Simulation summary

AlBNP (P-6m2), under +1.5% of biaxial strain in the (0001) plane (on the ordered crystal's own axes) by PBE+D3(BJ) => calculated largest energy gap near the Fermi level 0.497 eV, calculated gap between the highest occupied and lowest unoccupied levels 0.497 eV